With rev-vdW-DF2, we obtain for HCOO adsorbed on the Ru(0001) surface precovered with 11.8 × 10^14 F atoms/cm² (surface cell area 1.02 nm²) (remark: this method missed its lab check on clean surfaces) an energy of formation from H₂O(g), CH₄(g) and H₂(g) of 1.68 eV and a shift in adsorption energy vs. the clean surface (positive if weaker) of 1.01 eV. Calculations on atomic I adsorbed on Si-terminated tetragonal MoSi₂(112) precovered with 2.4 (CH₃)₃CN per nm² (surface cell area 1.65 nm²) with r²SCAN+rVV10//rev-vdW-DF2 (remark: the same calculation in rev-vdW-DF2 missed its lab check on clean surfaces; the clean surface's cell may differ in width) yield a shift in adsorption energy vs. the clean surface (positive if weaker) of 0.19 eV. Calculations on a bilayer of HfSSe (S-Hf-Se from the bottom) on HfSSe (Se-Hf-S from the bottom) with its upper layer shifted 5/6 of the cell's long diagonal from AcB BaC stacking (sites lettered from the bottom, anions in capitals, AcB CbA is at 1/3) with r²SCAN+rVV10 (remark: not checked against measurements) yield a ΔE vs. AcB CbA stacking of 27.50 meV per unit cell and a spacing of the atomic planes bounding the van der Waals gap of 3.353 angstrom. With DFT (r2SCAN), we obtain for a magnesium–titanium defect pair (Mg_Si–Ti_Si) in 4H-CSi (4H polytype, charge -1, C1 symmetry, local vibrational mode: the 3rd highest of 4, mostly of atoms other than the defect's Mg, in a phonon gap) (remark: its lab check passed, but had no case like this) a harmonic vibrational frequency of 678 cm-1, a harmonic frequency with ²⁶Mg replacing ²⁴Mg at the defect's Mg site of 676 cm-1 and a wavenumber ν̃ in the harmonic approximation (C-13 rather than C-12 at a site 2.06 Å away from the defect's Mg) of 662 cm-1. With optB88-vdW//rev-vdW-DF2, we obtain for the reaction Ir(CH2CHCH2)(CO)3* → Ir(CH2CHCH)(CO)3* + H* on Ir(211) precovered with 2.2 CH2CHCH2 per nm² (1.82 nm² cell) (remark: the same calculation in rev-vdW-DF2 missed its lab check on clean surfaces' barriers) an E_TS relative to the gas-phase reactant of -2.75 eV. With PBEsol ΔSCF on HSE06 geometries, we obtain for an N atom (bonded to 1 Al at 1.83 Å and 3 Ga at 1.96 to 2.06 Å; 2.8 Å from the defect's centre; 1.2 Å into the Al0.25Ga0.75N from the interface at the metal face (0001) of Al0.25Ga0.75N) at a Ga dangling bond (backed by three N) with added F (charge 0; 0.2 Å into the Al0.25Ga0.75N from the interface at the metal face (0001) of Al0.25Ga0.75N) in a stack of SiO₂ on the polar planes of Al₀.₂₅Ga₀.₇₅N (remark: atoms' shifts narrowly missed their lab check; one small model of the interface) a N 1s binding energy minus its average over interior sites of the Al₀.₂₅Ga₀.₇₅N without the defect of 0.43 eV, an initial-state component of the N 1s binding-energy shift, referenced to the average peak position inside the pristine Al₀.₂₅Ga₀.₇₅N of 0.45 eV and a core-hole relaxation part of the N 1s chemical shift with respect to the mean line inside the defect-free Al₀.₂₅Ga₀.₇₅N of -0.02 eV. Calculations on initially bare Al(100), after adsorbing 12.6 N per nm² (1.27 nm² cell) with r²SCAN+rVV10 (remark: a rebuilt layer, which a real surface needn't reach) yield a mean Bader charge per added nitrogen atom bonded to 3 Al of -2.44 e and a mean N-Al bond length for added N bonded to 3 Al of 1.818 angstrom. With DFT (r2SCAN), we obtain for an O atom (bonded to 3 In; 2.29 Å from the defect) at interstitial H (charge -1; as a hydroxyl; nearest metals Zn at 2.4 Å, In at 2.6 Å, In at 2.7 Å, In at 3.0 Å and In at 3.3 Å) in amorphous In-Ga-Zn-O (In:Ga:Zn = 4:1:1) (remark: such values missed their lab check; a learned potential made the glass; metals trap two of the electrons, and in HSE06 such forms are almost never as stable as charge +1; includes a lasting rearrangement of the glass) a ¹⁷O quadrupolar coupling constant C_Q of 5.14 MHz and an EFG tensor asymmetry of 0.32. Calculations on a surface O atom (bonded to Si, and to Si of the adsorbate; 0.3 Å below the adsorbate-free surface's top heavy atom) beside the adsorbed product of the step O-SiMe(OMe)2* + O3 → O-Si(OMe)2(OOOMe)* (earlier: SiMe(OMe)3 binds at O-H and loses OMe as MeOH) on SiO₂(101) (α-cristobalite, single SiOH: 4.9 nm⁻²) (at a coverage of 0.61/nm²) with PBEsol ΔSCF on r²SCAN+rVV10 geometries (remark: its lab check passed, but had no case like this; the product may have lower forms) yield an O 1s binding energy (referenced to the vacuum level of the adsorbate-free surface, calibrated to one measured line) of 538.25 eV and an E_B(O 1s) − E_B(substrate O 1s) of 0.31 eV. With ωB97M-V/C-PCM//B3LYP-D4, we obtain for the aqueous cleavage of the Si-N bond of SiF3-NHBH2 (a cluster model of SiBN) by HF2⁻ (3 further explicit waters, etchant at 1 mol/L, associative path) (remark: this method missed its lab check; no saddle was found, so a constrained structure stands in for it) a G_rel of the 1st TS (forming Si–F bond, 25 °C, zero at separated reactants) of 29.8 kJ/mol. Calculations on a silicon interstitial (Siᵢ) in normal spinel Al₂MgO₄ with DFT (r2SCAN) (remark: the guest may have taken a host atom's site) yield a minimum Si–O interatomic distance in charge state +4 of 1.77 angstrom. With HSE06 on r²SCAN geometries, we obtain for a Zn atom (bonded to 4 O; to 5 O without the defect; 2.62 Å from the defect) at interstitial H (charge -1; as H on metal; nearest metals In at 1.9 Å, Ga at 1.9 Å, Zn at 2.6 Å, Ga at 2.8 Å and Zn at 3.1 Å) in amorphous In-Ga-Zn oxide (In:Ga:Zn = 1:4:1) (remark: such values missed their lab check; a learned potential made the glass; usually not the lowest form at this charge; includes a lasting rearrangement of the glass; the sign means little, as η is near 1) a QCC C_Q for Zn-67 of -29.8 MHz. With ωB97M-V//r²SCAN+rVV10, we obtain for the reaction AlCl3* + pyridine(g) → AlCl3(py)* (py = pyridine) at a top Al atom (originally bonded to 3 O) on adsorbate-free amorphous Al₂O₃ (1.11 nm² surface cell) (remark: not checked against measurements; a state may be metastable; one patch of a glass that a learned potential made) an energy of reaction for ligand uptake of -1.17 eV. With optB88-vdW//rev-vdW-DF2, we obtain for atomic Cl adsorbed on Si-terminated PtSi(011) (axes b < a < c) precovered with 15.8 Si per nm² (surface cell area 1.58 nm²) (remark: the same calculation in rev-vdW-DF2 missed its lab check on clean surfaces; the surface itself rearranges; the layer rearranges into a lower form than its reference; the search may have missed a lower arrangement of the layer) a chemisorption or physisorption energy (negative if bound) of -3.90 eV and a shift in adsorption energy vs. the clean surface (positive if weaker) of -0.11 eV. Calculations on Pt on Si's site next to Se on Si's site in diamond cubic Si in Fd-3m (charge 0, spin 1, about C3v symmetry) with r²SCAN on HSE06 geometries (remark: the ground state is unsure; sensitive to the k-mesh) yield a sum of Pt atomic spin populations of 0.45 electrons, a sum of Se atomic spin populations of 0.03 electrons and a sum of Si atomic spin populations of 1.52 electrons. Calculations on an In atom (bonded to 5 O; 3.11 Å from the defect) at interstitial H (charge -1; as H on metal; nearest metals Ga at 1.6 Å, In at 2.4 Å, In at 3.1 Å, In at 3.3 Å and Ga at 3.6 Å) in amorphous In-Ga-O with In:Ga = 3:1 with LAK on r²SCAN geometries (remark: such values missed their lab check, which had only other elements; a learned potential made the glass; usually not the lowest form at this charge; includes a lasting rearrangement of the glass; the sign means little, as η is near 1) yield a ¹¹⁵In quadrupolar coupling constant C_Q of -204 MHz. Calculations on a Si atom (in SiH2; bonded to 2 H, and to N and Si of the surface) of reacted Si2H6 (split into SiH2 (on N and Si), H (on Si) and SiH3 (on N and Si)) on pristine β-Si₃N₄(0001) (at a coverage of 0.67/nm²) with r²SCAN ΔSCF on r²SCAN+rVV10 geometries (remark: not checked against measurements; the surface is metastable, as it has a lower form; other products may be lower) yield a Si 2p3/2 XPS chemical shift referenced to the Si atom bonded to Si and 3 H in the free Si₂H₆ molecule of -0.35 eV, a Si 2p3/2 BE shift due to initial-state effects (ref. Si bound to 3 H and Si in Si₂H₆ vapour) of 1.10 eV and a core-hole screening contribution to the Si 2p3/2 binding energy shift with respect to Si bound to 3 H and another Si in gaseous Si₂H₆ of -1.45 eV. Calculations on a carbon substitutional on strontium (C_Sr) in Aurivillius-phase Bi₂O₉SrTa₂ in Cmc2₁ with DD-RSH-CAM yield a minimum C–O interatomic distance in charge state +2 of 1.25 angstrom, a displacement of C from the lattice site in charge state +2 of 1.68 angstrom, a minimum C–O interatomic distance in charge state 0 of 1.14 angstrom and a displacement of C from the lattice site in charge state 0 of 0.71 angstrom. With HSE06 ΔSCF, we obtain for an O atom (bonded to 1 H at 0.97 Å, 1 Ga at 1.83 Å and 1 In at 2.23 Å; bonded to the added H; 2.0 Å into the amorphous InGaZnO4 from the interface) at an O vacancy with added H (charge +3; 2.4 Å into the amorphous InGaZnO4 from the interface) in a stack of a-SiO₂/a-InGaZnO₄ stack (model 2) (remark: atoms' shifts narrowly missed their lab check; one small model of the interface; includes a wider rearrangement of the stack; an unsure alignment; atoms move off their sites; the passivant doesn't stay bonded at the defect) an O 1s CLS vs. mean BE inside defect-free a-InGaZnO₄ of 2.03 eV. With TASK on r²SCAN geometries, we obtain for In2O3 (Ia-3) with Se on 6.25% of the In sites (1.9×10²¹ cm⁻³) (periodic array of neutral dopants, site beside 6 O, at the undoped r2SCAN lattice, site symmetry 1, no spin-orbit coupling) (remark: not checked against measurements; another form is close in energy, and other methods may prefer it) an E(lowest split CBM level, doped) − E_CBM(undoped) of -2.269 eV, a spectral weight of the lowest sublevel of the split CBM of 13 %, a dopant-induced shift of the second-lowest CBM sublevel of 0.184 eV and a fraction of conduction-band-edge spectral weight in the second lowest of the split levels of 76 %. Calculations on a carbon–hydrogen defect pair (C_O–Hᵢ) in ordered Hf₀.₅Zr₀.₅O₂ in Pc (on the O sublattice with 2 Hf and 1 Zr neighbours, average bond length 2.11 Å, total magnetization 1 μB for q = +2 and 0 μB for q = +1, in a metastable structure at q = +1) with hybrid DFT (HSE06) (remark: it has rearranged away from the named sites; one charge is never the lowest (negative U)) yield a (+/2+) double donor level above the valence band of 2.37 eV and a (+/2+) double donor level below the conduction band of 3.24 eV. With HISS + transition-state theory with a kT/h prefactor, we obtain for an O vacancy near the SiO₂/4H-SiC interface on the polar basal-plane faces (3.1 Å into the amorphous SiO2 from interface 1, the Si face, (0001), of 4H-SiC against SiO2, total charge 0, reaction: Si-Si + a free H atom → Si• + H-Si, or a bridge of H) (remark: one path at one site in one model; not checked against measurements) a decadic logarithm of the ZPVE-corrected rate constant of the reverse reaction in s⁻¹ at 125 °C of -16.1 and a decadic logarithm of the ZPVE-corrected rate constant of the reverse reaction in s⁻¹ at 400 °C of -4.0. Calculations on the band of the Hf-O stretch of O bonded to Hf and two Zn (mixed with the symmetric Zn-O stretch of O bonded to Hf and two Zn; one mode per cell) at the reacting site before the step O-H* + O-HfCl3* → (O)2HfCl2* + HCl (earlier: HfCl4 binds at O-H and loses Cl as HCl) on amorphous InGaZnO₄ with 6.9 OH/nm² (cell area 1.2 nm²) with rev-vdW-DF2 (remark: one small patch, and a learned potential made the glass) yield an avg. bond length (stretching bonds) of 1.935 angstrom. Calculations on Y dissolved in trigonal NTa₂ in P-31m (element-rich limits at μ_i = μ_i(pure element) or where a vacancy formation energy reaches zero, other compounds neglected) with RPBE on r²SCAN geometries (remark: the same calculation in r2SCAN missed its lab check) yield a Q (V_Ta mechanism, equilibrium, Ta-rich, from the most stable site) of 5.64 eV and an equilibrium activation energy for diffusion by the Ta vacancy mechanism, relative to its most stable site (N-rich limit) of 4.47 eV. Calculations on the gas-phase ion-pair formation e⁻ + Si(OMe)3(acac) → Si(OMe)3⁺ + acac⁻ + e⁻ (acac: acetylacetonato) with B2GP-PLYP-D3(BJ)//ωB97X-D3(BJ) (remark: not checked against measurements) yield a thermodynamic energy threshold E_thr at 0 K of 7.61 eV. With hybrid DFT (HSE06), we obtain for a barium–copper defect pair (Ba_Hf–Cuᵢ) in monoclinic HfO₂ (charge 0, spin 1/2, about C1 symmetry, nucleus: Cu with 4 O at 1.90 to 1.93 Å and 2 Hf at 2.55 to 2.56 Å, part of the defect and with the most spin) (remark: transition-metal guests' couplings missed their lab check; much of the isotropic part may be the PAW potential's error; the orbital term is left out, and may be large) a ⁶³Cu principal hyperfine coupling constant (smallest in magnitude) of -123 MHz, a principal copper-63 hyperfine component of intermediate magnitude of -127 MHz, a principal copper-63 hyperfine component of greatest magnitude of -889 MHz and an A_iso^core(⁶³Cu) of -190 MHz. With transition-state theory with Eckart tunneling on ωB97M-V//ωB97X-D3(BJ), we obtain for the gas-phase protolysis Ga(C2H5)(OH)2 + H2O → Ga(OH)3 + C2H6 (remark: this method missed its lab check on rates) a log10 of the fraction of collisions leading to reaction at 100 °C (high-pressure limit) of -13.8, a log10 of the fraction of collisions leading to reaction at 200 °C (high-pressure limit) of -11.9, a log10 of the fraction of collisions leading to reaction at 300 °C (high-pressure limit) of -10.6 and a log10 of the fraction of collisions leading to reaction at 400 °C (high-pressure limit) of -9.6. Calculations on the reaction SiF* + H* → HF* + Si* on Si-terminated ZrSi2(021) (axes c < a < b) with RPBE//rev-vdW-DF2 yield an E_a relative to separately adsorbed reactants of 2.35 eV. Calculations on O diffusion along the Σ7 (321)[-111] symmetric tilt grain boundary in bcc Mo with DFT-PBEsol (remark: the same calculation in r2SCAN missed its lab check) yield an activation enthalpy of diffusion in the [-111] direction, including any defect formation enthalpy of 0.48 eV and an activation enthalpy of diffusion in the [1-45] direction, including any defect formation enthalpy of 2.52 eV. Calculations on a titanium–hydrogen defect pair (Ti_Al–Hᵢ) in AlN (net spin moment: 0 μB for charge +2, 1 μB for charge +1, metastable defect configuration for charge +1) with DFT (r2SCAN) (remark: one charge is never the lowest (negative U); the pair isn't bound at some charges; such energies were too low in their lab check) yield a vertical transition energy for radiative electron capture, initial charge state +2 of 1.38 eV, an E_opt (vertical), electron photoionization to the conduction band from charge +1 of 2.99 eV, a vertical luminescence energy for valence-band hole capture, initial defect charge +1 of 1.92 eV and a vertical photoionisation energy for hole release from charge state +2 of 3.53 eV. Calculations on adsorbed CH₂CHCH₂ on Ni–Si-terminated NiSi(010) (lattice constants ordered b < a < c) with RPBE//rev-vdW-DF2 (remark: the same calculation in rev-vdW-DF2 missed its lab check) yield a formation energy with CH₄(g) and H₂(g) as reference states of 2.73 eV. With hybrid DFT (HSE06), we obtain for O vacancy near the amorphous ZrO₂/amorphous SiO₂ interface (at a depth of 1.4 Å in amorphous SiO₂ from interface 2, with 2 Si and 1 Zr nearest neighbors) (remark: one site in one model; a metastable level; this method missed its lab check) a (+1/0) charge transition level above the VBM of amorphous SiO₂ of 3.56 eV and a depth of the (+1/0) defect level below the conduction band edge of amorphous SiO₂ of 3.92 eV.